Calculated properties

Within PBEsol, magnesium nitride (Mg$_{3}$N$_{2}$) (space group R$\bar{3}$c) (temperature: 300) is found to have a lattice thermal conductivity along c at 300 K by the Boltzmann equation in PBEsol of 15.54 W/(m K). In experiments on CeVO3 (Pnma), the density is 6.69 g/cm³ (perovskite, from unit-cell volume). perovskite CeVO$_{3}$ (space group Pnma) was studied in r2SCAN+U, where its density equals 6.60 g/cm³ and its energy above competing phases equals -92 meV/atom. The (203) facet of thallium ruthenium iodide (TlRuI$_{3}$) (space group Pnma) was studied in r2SCAN+rVV10 (remark: may be polar), where its surface energy equals 0.34 J/m². iron gold oxide (FeAuO$_{2}$) (space group R$\bar{3}$m) was studied in r2SCAN+U, where its volume equals 12.5 Å³ per atom. ThSi2-type BaGe$_{2}$ (spin-orbit: if heavy) was studied in isotropic Eliashberg theory in r2SCAN, where its superconducting temperature by isotropic Eliashberg theory equals 4.9 K. Within HSE06, lead hafnium oxide (PbHfO$_{4}$) (space group P2$_{1}$2$_{1}$2) is found to have a calculated least direct gap of 2.99 eV, a density of 9.70 g/cm³ and an energy above competing phases of 36 meV/atom. Within r2SCAN, MgCdSi2As2P2 (space group P1) is found to have a magnetic moment of 0.00 μB per atom. delafossite CuScO$_{2}$ (space group R$\bar{3}$m) (element: Cu) was studied in PBEsol+U+V, where its d share of the valence-band top by PBEsol+U+V equals 75 %.